Calculations on CdAsP in P4_322 with r²SCAN+rVV10 yield a volume per atom of 23.4 Å^3/atom.
Calculations on Ga2HgZrLu in Pmc2_1 with DFT-PBE yield a theoretical bandgap of 0.00 eV.